Computed values

Ca7Pd2Au2 (No. 44) | DFT-r2SCAN | stiffness coefficient c44 13.1 GPa | stiffness coefficient c55 23.7 GPa | stiffness coefficient c66 21.9 GPa